First-principles data

1. Sn3GeSe4 in Cm: r2SCAN+rVV10 mean distance from Ge to its 3 nearest neighbours 2.587 Å, mean distance from Sn to its 3 nearest neighbours 2.741 Å
2. Sn2PbGeSe2Te2 in Pm: r2SCAN+rVV10 mean distance from Ge to its 3 nearest neighbours 2.673 Å, mean distance from Pb to its 3 nearest neighbours 2.961 Å